Crystal & Space group & Functional & Remark & Formation energy from the elements [eV per atom] \\
\hline
ordered IrAsTe0.75Se0.25 & R3 & DFT-LDA & doubtful: it includes the strain energy of another functional's geometry & -0.5 \\
AlGa4BSb6 & P3m1 & r2SCAN meta-GGA & - & -0.1 \\
ZrWSn2Se8 & C2/m & HSE06 hybrid DFT & - & -0.6 \\
Zn2Co2La4BC & I4/mmm & MACE-MPA-0 (machine-learned potential) & - & -0.2 \\
Ba2RhVO6 & Fm-3m & DFT (PBEsol) & - & -2.3 \\
PdNi3O4 & Fmmm & DFT-LDA & doubtful: it includes the strain energy of another functional's geometry & -1.0 \\
WMoAgLaO8 & I-4 & DFT (PBEsol) & - & -2.2 \\
In3AuNi2 & Cmmm & r2SCAN+rVV10 & - & -0.2 \\
VTi4 & I4/m & SevenNet-l3i5 (machine-learned potential) & - & 0.0 \\
FrScTe2 & P63/mmc & rVV10 & - & -1.2 \\
MoW5Ru2C2N2 & C2 & SOGGA & - & -0.1 \\
LuCu2 & Fd-3m & HSE06 hybrid DFT & doubtful: it includes the strain energy of another functional's geometry & -0.1 \\
BaGeF & R-3m & SevenNet-l3i5 (machine-learned potential) & - & -2.2 \\
Ga3Au4 & I4/mmm & DFT (PBEsol) & - & -0.2 \\
Hg2Zn2S3Te & P3m1 & DFT-LDA & - & -0.4 \\
Ba5SrB2P2O6 & P-6m2 & PBEsol+D3(BJ) & doubtful: it includes the strain energy of another functional's geometry & -2.3 \\
ZnLaAs & P63/mmc & PET-MAD-S 1.6 (machine-learned potential) & - & -0.9 \\
ordered Mg0.25Hg0.375Zn0.375Se & P3m1 & r2SCAN+D3(BJ) & doubtful: it includes the strain energy of another functional's geometry & -0.7 \\
Hf2N2Se & P-3m1 & RPA@r2SCAN & - & -1.8 \\
Bi2OS2 & C2/m & HSE06+D3(BJ) & - & -0.7 \\
CuAlSe2 & R3m & r2SCAN+D3(BJ)-ATM & - & -0.6 \\
Cu4RuTi3 & P4/mmm & AM05 & doubtful: it includes the strain energy of another functional's geometry & -0.3 \\
SnPb2SeS2 & C2/c & DFT (PBEsol) & - & -0.5 \\
AlIn2Sb3 & Cm & DFT-LDA & - & 0.0 \\